DFT results

Formula  System  Functional  Remark  Lower principal value of the electrode's lattice-mismatch strain when fitted to the film (positive if stretched) [%]  Highest eigenvalue of the in-plane strain tensor of the electrode matched to the film (tension positive) [%]
Au(001)/P4mm-PbTiO$_3$(001)/Au(001) junction in short circuit  TiO$_2$-terminated film of 17 cation planes between fcc Au electrodes strained to fit it, abrupt single-domain  r2SCAN+rVV10  not checked against measurements  -5.7  -5.7